- gaseous TaCl4(OSiMe3)⁻, doublet, anion of: tetrachloro(trimethylsiloxo)tantalum: ωB97X-D3(BJ) Ta partial atomic charge (Hirshfeld) 0.50 e, minimum Hirshfeld charge on a single Cl atom -0.35 e, most positive Hirshfeld charge on a single Cl atom -0.29 e, Hirshfeld charge on the trimethylsiloxo ligand -0.26 e, integrated spin density on the Ta atom (Hirshfeld partitioning) 0.78, lowest Hirshfeld spin population among the chlorine atoms 0.05
- gaseous TaO(OMe)3, name: trimethoxooxotantalum: ωB97X-D3(BJ) Ta partial atomic charge (Hirshfeld) 0.88 e, Hirshfeld charge q of the O atom bonded only to the central Ta -0.44 e, net charge of each methoxo ligand from Hirshfeld analysis -0.15 e
- gaseous TaS2⁻, singlet, anion of: tantalum disulfide: ωB97X-D3(BJ) Ta partial atomic charge (Hirshfeld) 0.03 e, Hirshfeld net atomic charge on each sulfur -0.52 e
- gaseous Ta(NtBu)(NMe2), name: (tert-butylimido)(dimethylamido)tantalum: ωB97X-D3(BJ) Ta partial atomic charge (Hirshfeld) 0.28 e, Hirshfeld charge on the NtBu ligand -0.25 e, Hirshfeld partial charge of the N(CH3)2 ligand -0.03 e
- gaseous Ta(NtBu)H2⁺, singlet, cation of: (tert-butylimido)dihydridotantalum: ωB97X-D3(BJ) Ta partial atomic charge (Hirshfeld) 1.06 e, Hirshfeld charge on the NtBu ligand 0.08 e, Hirshfeld charge q per single-atom H ligand on the central Ta -0.07 e
- gaseous TaHCl, name: chlorohydridotantalum: ωB97X-D3(BJ) (remark: a ground state's spin is unsure) Ta partial atomic charge (Hirshfeld) 0.35 e, H partial atomic charge (Hirshfeld) -0.17 e, Cl partial atomic charge (Hirshfeld) -0.18 e, integrated spin density on the Ta atom (Hirshfeld partitioning) 2.92, integrated spin density on the H atom (Hirshfeld partitioning) 0.03, integrated spin density on the Cl atom (Hirshfeld partitioning) 0.05
- gaseous TaCl3Br⁻, triplet, anion of: bromotrichlorotantalum: ωB97X-D3(BJ) (remark: a ground state's spin is unsure) Ta partial atomic charge (Hirshfeld) 0.29 e, Hirshfeld net atomic charge on each chlorine -0.32 e, Br partial atomic charge (Hirshfeld) -0.33 e, integrated spin density on the Ta atom (Hirshfeld partitioning) 1.57, per-atom Cl Hirshfeld spin population 0.10, integrated spin density on the Br atom (Hirshfeld partitioning) 0.11
- gaseous TaH2F2⁻, singlet, anion of: difluorodihydridotantalum: ωB97X-D3(BJ) (remark: a ground state's spin is unsure) Ta partial atomic charge (Hirshfeld) 0.04 e, Hirshfeld net atomic charge on each hydrogen -0.21 e, Hirshfeld net atomic charge on each fluorine -0.30 e
- gaseous Ta(NMe2)5⁺, doublet, cation of: pentakis(dimethylamido)tantalum (PDMAT): ωB97X-D3(BJ) Ta partial atomic charge (Hirshfeld) 0.74 e, min. Hirshfeld charge, single NMe2 ligand -0.02 e, maximum dimethylamido ligand charge (Hirshfeld) 0.26 e, integrated spin density on the Ta atom (Hirshfeld partitioning) -0.03, minimum Hirshfeld-partitioned net spin population of an N(CH₃)₂ ligand 0.00, highest Hirshfeld spin population of any NMe2 group 0.88
- gaseous TaCl(NMe2)⁻, triplet, anion of: chloro(dimethylamido)tantalum: ωB97X-D3(BJ) (remark: a ground state's spin is unsure) Ta partial atomic charge (Hirshfeld) -0.26 e, Cl partial atomic charge (Hirshfeld) -0.37 e, Hirshfeld partial charge of the N(CH3)2 ligand -0.38 e, integrated spin density on the Ta atom (Hirshfeld partitioning) 1.96, integrated spin density on the Cl atom (Hirshfeld partitioning) 0.02, Hirshfeld spin population of the NMe2 group 0.02
- gaseous Ta(SH)2, name: bis(sulfanyl)tantalum: ωB97X-D3(BJ) (remark: a ground state's spin is unsure) Ta partial atomic charge (Hirshfeld) 0.22 e, charge per SH group (Hirshfeld) -0.11 e, integrated spin density on the Ta atom (Hirshfeld partitioning) 0.99, Hirshfeld spin population on each sulfanyl ligand 0.01
- gaseous Ta(NtBu)F3⁺, doublet, cation of: (tert-butylimido)trifluorotantalum: ωB97X-D3(BJ) Ta partial atomic charge (Hirshfeld) 1.15 e, Hirshfeld charge on the NtBu ligand 0.30 e, Hirshfeld net atomic charge on each fluorine -0.15 e, integrated spin density on the Ta atom (Hirshfeld partitioning) 0.13, tert-butylimido Hirshfeld spin population 0.83, per-atom F Hirshfeld spin population 0.01
- gaseous TaFCl, name: chlorofluorotantalum: ωB97X-D3(BJ) (remark: a ground state's spin is unsure) Ta partial atomic charge (Hirshfeld) 0.45 e, F partial atomic charge (Hirshfeld) -0.24 e, Cl partial atomic charge (Hirshfeld) -0.20 e, integrated spin density on the Ta atom (Hirshfeld partitioning) 2.96, integrated spin density on the F atom (Hirshfeld partitioning) 0.01, integrated spin density on the Cl atom (Hirshfeld partitioning) 0.03
- gaseous TaCl2(NH2)⁺, doublet, cation of: amidodichlorotantalum: ωB97X-D3(BJ) Ta partial atomic charge (Hirshfeld) 0.85 e, Hirshfeld net atomic charge on each chlorine 0.02 e, sum of Hirshfeld atomic charges in the amido ligand 0.11 e, integrated spin density on the Ta atom (Hirshfeld partitioning) 0.99, per-atom Cl Hirshfeld spin population 0.01, Hirshfeld Nα − Nβ for the amido ligand -0.01
- gaseous Ta(NtBu)(NH2)3, name: triamido(tert-butylimido)tantalum: ωB97X-D3(BJ) Ta partial atomic charge (Hirshfeld) 0.71 e, Hirshfeld charge on the NtBu ligand -0.28 e, Hirshfeld charge per amido ligand -0.14 e
- gaseous Ta(tBu)F4, name: (tert-butyl)tetrafluorotantalum: ωB97X-D3(BJ) Ta partial atomic charge (Hirshfeld) 0.89 e, total Hirshfeld charge of the C(CH₃)₃ moiety 0.01 e, minimum Hirshfeld charge on a single F atom -0.23 e, most positive Hirshfeld charge on a single F atom -0.22 e
- gaseous TaClBr⁺, triplet, cation of: bromochlorotantalum: ωB97X-D3(BJ) Ta partial atomic charge (Hirshfeld) 0.86 e, Cl partial atomic charge (Hirshfeld) 0.04 e, Br partial atomic charge (Hirshfeld) 0.10 e, integrated spin density on the Ta atom (Hirshfeld partitioning) 1.93, integrated spin density on the Cl atom (Hirshfeld partitioning) 0.04, integrated spin density on the Br atom (Hirshfeld partitioning) 0.03
- gaseous TaI3⁻, quartet, anion of: tantalum triiodide: ωB97X-D3(BJ) Ta partial atomic charge (Hirshfeld) -0.01 e, Hirshfeld net atomic charge on each iodine -0.33 e, integrated spin density on the Ta atom (Hirshfeld partitioning) 2.62, per-atom I Hirshfeld spin population 0.13
- gaseous Ta(NEtMe)2⁻, triplet, anion of: bis(ethylmethylamido)tantalum: ωB97X-D3(BJ) (remark: a ground state's spin is unsure) Ta partial atomic charge (Hirshfeld) -0.21 e, Hirshfeld charge on each ethylmethylamido ligand -0.40 e, integrated spin density on the Ta atom (Hirshfeld partitioning) 1.91, Hirshfeld spin population on each ethylmethylamido ligand 0.05
- gaseous TaF3(OH), name: trifluoro(hydroxo)tantalum: ωB97X-D3(BJ) Ta partial atomic charge (Hirshfeld) 0.84 e, Hirshfeld net atomic charge on each fluorine -0.24 e, Hirshfeld charge on the OH ligand -0.13 e, integrated spin density on the Ta atom (Hirshfeld partitioning) 0.88, per-atom F Hirshfeld spin population 0.03, Hirshfeld spin density on the hydroxide ligand 0.03
- gaseous Ta(OEt)2⁻, triplet, anion of: diethoxotantalum: ωB97X-D3(BJ) (remark: a ground state's spin is unsure) Ta partial atomic charge (Hirshfeld) -0.30 e, Hirshfeld charge on each ethoxo ligand -0.35 e, integrated spin density on the Ta atom (Hirshfeld partitioning) 2.00, Hirshfeld spin population on each ethoxo ligand 0
- gaseous TaH4⁻, triplet, anion of: tantalum tetrahydride: ωB97X-D3(BJ) Ta partial atomic charge (Hirshfeld) -0.02 e, Hirshfeld net atomic charge on each hydrogen -0.25 e, integrated spin density on the Ta atom (Hirshfeld partitioning) 1.85, per-atom H Hirshfeld spin population 0.04
- gaseous TaCl⁺, quartet, cation of: tantalum monochloride: ωB97X-D3(BJ) Ta partial atomic charge (Hirshfeld) 0.94 e, Cl partial atomic charge (Hirshfeld) 0.06 e, integrated spin density on the Ta atom (Hirshfeld partitioning) 2.97, integrated spin density on the Cl atom (Hirshfeld partitioning) 0.03
- gaseous TaCl5(PH3)⁺, doublet, in loosely held pieces, cation of: pentachloro(phosphine)tantalum: ωB97X-D3(BJ) (remark: DFT may falsely share the charge between the ion's pieces) Ta partial atomic charge (Hirshfeld) 0.64 e, minimum Hirshfeld charge on a single Cl atom -0.07 e, most positive Hirshfeld charge on a single Cl atom -0.01 e, integrated spin density on the Ta atom (Hirshfeld partitioning) 0.02, lowest Hirshfeld spin population among the chlorine atoms 0.01, maximum Hirshfeld atomic spin population for Cl 0.27
- gaseous TaCl4(OSiH3), name: tetrachloro(siloxo)tantalum: ωB97X-D3(BJ) Ta partial atomic charge (Hirshfeld) 0.70 e, minimum Hirshfeld charge on a single Cl atom -0.18 e, most positive Hirshfeld charge on a single Cl atom -0.13 e, Hirshfeld charge on the siloxo ligand -0.08 e
- gaseous TaEtCl⁺, triplet, rearranged, cation of: chloro(ethyl)tantalum: ωB97X-D3(BJ) Ta partial atomic charge (Hirshfeld) 0.81 e, Cl partial atomic charge (Hirshfeld) -0.01 e, integrated spin density on the Ta atom (Hirshfeld partitioning) 1.83, integrated spin density on the Cl atom (Hirshfeld partitioning) 0.04
- gaseous TaCl5(py)⁺, doublet, cation of: pentachloro(pyridine)tantalum: ωB97X-D3(BJ) Ta partial atomic charge (Hirshfeld) 0.60 e, minimum Hirshfeld charge on a single Cl atom -0.02 e, most positive Hirshfeld charge on a single Cl atom 0.05 e, Hirshfeld charge on the pyridine ligand 0.36 e, integrated spin density on the Ta atom (Hirshfeld partitioning) 0.01, lowest Hirshfeld spin population among the chlorine atoms 0.00
- gaseous TaF2Cl2, name: dichlorodifluorotantalum: ωB97X-D3(BJ) Ta partial atomic charge (Hirshfeld) 0.72 e, Hirshfeld net atomic charge on each fluorine -0.21 e, Hirshfeld net atomic charge on each chlorine -0.15 e, integrated spin density on the Ta atom (Hirshfeld partitioning) 0.82, per-atom F Hirshfeld spin population 0.03, per-atom Cl Hirshfeld spin population 0.06
- gaseous TaCl4(OSiMe3), name: tetrachloro(trimethylsiloxo)tantalum: ωB97X-D3(BJ) Ta partial atomic charge (Hirshfeld) 0.69 e, minimum Hirshfeld charge on a single Cl atom -0.19 e, most positive Hirshfeld charge on a single Cl atom -0.15 e, Hirshfeld charge on the trimethylsiloxo ligand -0.01 e
- gaseous TaF5(NCMe)⁺, doublet, rearranged, cation of: (acetonitrile)pentafluorotantalum: ωB97X-D3(BJ) Ta partial atomic charge (Hirshfeld) 1.18 e, minimum Hirshfeld charge on a single F atom -0.13 e, most positive Hirshfeld charge on a single F atom 0.00 e, integrated spin density on the Ta atom (Hirshfeld partitioning) 0.01, lowest Hirshfeld spin population among the fluorine atoms 0.00, maximum Hirshfeld atomic spin population for F 0.09
- gaseous Ta(NtBu)Br⁺, doublet, cation of: bromo(tert-butylimido)tantalum: ωB97X-D3(BJ) Ta partial atomic charge (Hirshfeld) 0.93 e, Hirshfeld charge on the NtBu ligand 0.04 e, Br partial atomic charge (Hirshfeld) 0.04 e, integrated spin density on the Ta atom (Hirshfeld partitioning) 1.02, tert-butylimido Hirshfeld spin population -0.03, integrated spin density on the Br atom (Hirshfeld partitioning) 0.01
- gaseous TaCl4(OtBu), name: (tert-butoxo)tetrachlorotantalum: ωB97X-D3(BJ) Ta partial atomic charge (Hirshfeld) 0.67 e, minimum Hirshfeld charge on a single Cl atom -0.20 e, most positive Hirshfeld charge on a single Cl atom -0.16 e, t-butoxide ligand charge (Hirshfeld) 0.04 e